Simulation summary

According to r2SCAN+rVV10, the etch step (*O)3SiF + H2O(g) → (*O)2SiF(OH) + *OH (H2O breaking the Si-O back bond) on amorphous SiO2 with an areal fluorine density of 4.1 atoms/nm² (Si site with initial bond lengths Si-F 1.56 Å and Si-O 1.61, 1.62, 1.64 Å, breaking the 1.62 Å bond, 1.45 nm² cell) (remark: not checked against measurements; one patch of a glass that a learned potential made; one site of one small amorphous model; the surface is metastable, as it has a lower form) has a pre-reaction adsorption energy (negative = favorable) of -0.34 eV and a reaction energy from separated reactants to product of -1.02 eV.